Simulation summary

4H-CSi, Zn-on-Si substitution (ZnSi), 4H polytype, charge +1, spin 3/2, on the hexagonal site of Si, about C3v symmetry, nucleus: C with 4 Si at 1.88 to 1.89 Å, 2.95 Å from the atom with the most spin, mean of 6 alike by DD-PBE0 on HSE06 geometries => ¹³C isotropic hyperfine parameter a_iso 2.61 MHz, ¹³C anisotropic hyperfine parameter b (A∥ = a + 2b) 2.20 MHz, local spin population from Voronoi analysis 0.063 electrons